Relaxed structures from a DFT study of Sc on Al's site next to interstitial N in AlN (P63mc)

They can include metastable forms, forms that only their symmetry keeps from distorting, and reference structures, such as a clean host or a free molecule. Many lattices were held, and may come from another functional. Learned potentials proposed many of the starting structures, and made any amorphous part.

A supercell with the defect (79 Al, 81 N and 1 Sc atoms, charge +1, net moment 2 μB), relaxed in HSE06:
161
Lattice="-12.4285 0 0 6.2142 -5.3817 9.9579 -1.5536 13.4542 0" pbc="T T T"
Al -12.428 1.794 0
Al -9.314 1.792 0.002
Al -6.208 1.802 -0.001
Al -7.767 4.484 0.007
Al -4.662 4.491 0.011
Al -1.561 4.463 0.001
Al -9.318 7.168 0
Al -6.214 7.172 0.006
Al -3.109 7.17 0
Al -7.755 9.861 0.004
Al -4.672 9.862 0.004
Al -9.309 12.576 0.003
Al -6.215 12.559 0.001
Al -3.116 12.576 0.002
N 0.001 6.935 1.796
N -10.707 9.976 1.837
N -1.717 9.977 1.836
N -10.873 -0.895 1.897
N -7.734 -0.856 1.895
N -4.663 -0.89 1.897
N -1.582 -0.856 1.891
N -9.307 1.78 1.9
N -6.202 1.813 1.897
N -3.128 1.791 1.893
N -0.001 1.782 1.896
N -10.851 4.423 1.894
N -1.576 4.425 1.896
N -7.764 4.485 1.907
N -4.662 4.494 1.907
N -9.33 7.174 1.91
N -6.214 7.172 1.908
N -3.095 7.178 1.909
N -7.739 9.867 1.9
N -4.688 9.871 1.901
Sc 0.001 8.95 2.093
Al -10.871 0.905 2.484
Al -7.743 0.92 2.491
Al -4.668 0.898 2.494
Al -1.571 0.921 2.483
Al -9.299 3.564 2.492
Al -6.209 3.599 2.497
Al -3.132 3.569 2.49
Al 0.001 3.569 2.481
Al -10.857 6.202 2.474
Al -1.569 6.205 2.475
Al -7.767 6.274 2.496
Al -4.659 6.28 2.497
Al -9.279 8.979 2.481
Al -6.213 8.965 2.488
Al -3.146 8.983 2.481
Al -10.835 11.723 2.48
Al -7.761 11.664 2.481
Al -4.666 11.67 2.481
Al -1.59 11.724 2.48
N -0.005 8.357 4.151
N -6.211 -1.798 4.386
N -3.108 -1.79 4.387
N -9.272 -1.676 4.382
N -0.046 -1.674 4.383
N -7.735 0.933 4.395
N -4.673 0.893 4.399
N -1.574 0.937 4.383
N 1.558 0.921 4.384
N -9.285 3.562 4.394
N -6.208 3.604 4.402
N -3.147 3.565 4.394
N 0 3.575 4.389
N -1.601 6.17 4.384
N 1.601 6.17 4.384
N -7.77 6.282 4.4
N -4.656 6.287 4.401
N -9.328 8.98 4.39
N -6.213 8.965 4.387
N -3.098 8.984 4.39
N 0.001 9.577 4.452
Al -4.663 -0.901 4.975
Al 1.555 -0.853 4.978
Al -7.718 -0.835 4.98
Al -1.597 -0.829 4.983
Al -9.305 1.784 4.977
Al -6.2 1.822 4.999
Al -3.13 1.79 4.982
Al -0.004 1.788 4.979
Al -1.592 4.4 4.98
Al 1.591 4.399 4.98
Al -7.758 4.485 4.995
Al -4.668 4.494 4.997
Al -9.332 7.166 4.978
Al -6.214 7.176 4.977
Al -3.094 7.17 4.978
Al -7.745 9.866 4.978
Al -4.681 9.87 4.977
Al -10.681 10.068 5.048
Al -1.745 10.071 5.049
Al 0 6.777 5.064
N -6.214 -3.59 6.874
N -3.104 -3.588 6.873
N -0.012 -3.567 6.89
N 3.12 -3.571 6.888
N -7.76 -0.898 6.875
N -4.659 -0.907 6.871
N -1.559 -0.889 6.881
N 1.554 -0.893 6.877
N -6.209 1.806 6.916
N -3.105 1.789 6.875
N -0.001 1.788 6.879
N 3.105 1.787 6.872
N -7.76 4.483 6.912
N -4.665 4.486 6.913
N -1.552 4.473 6.877
N 1.553 4.473 6.877
N 0.001 7.148 6.883
N -9.331 7.179 6.874
N -6.213 7.184 6.872
N -3.095 7.181 6.874
Al -6.211 -1.795 7.469
Al -3.105 -1.795 7.47
Al 0 -1.764 7.492
Al 3.107 -1.769 7.488
Al -7.776 0.892 7.459
Al -4.646 0.882 7.456
Al -1.554 0.901 7.479
Al 1.553 0.901 7.473
Al -6.211 3.592 7.52
Al -3.101 3.575 7.465
Al 0 3.577 7.473
Al 3.103 3.574 7.463
Al -7.767 6.296 7.454
Al -4.659 6.298 7.456
Al -1.57 6.262 7.489
Al 1.571 6.262 7.489
Al -6.212 8.974 7.469
Al -3.115 8.968 7.48
Al 0 8.97 7.453
Al 3.117 8.967 7.479
N 1.55 -4.489 9.346
N -4.631 0.867 9.342
N 4.633 0.871 9.343
N -7.774 6.314 9.345
N -4.652 6.314 9.346
N -4.657 -4.476 9.366
N -1.545 -4.476 9.367
N 4.655 -4.474 9.366
N -6.214 -1.796 9.366
N -3.095 -1.803 9.364
N 0.003 -1.785 9.377
N 3.096 -1.795 9.371
N -1.55 0.896 9.376
N 1.552 0.898 9.373
N -3.084 3.576 9.353
N 0.001 3.582 9.367
N 3.085 3.577 9.352
N -1.554 6.274 9.375
N 1.555 6.276 9.375
N -6.213 3.586 9.505
Al -6.212 1.685 9.892
Al -4.581 4.537 9.91
Al 4.584 4.537 9.91
Al 3.097 -3.588 9.955
Al -4.649 -0.922 9.955
Al -6.213 7.187 9.951
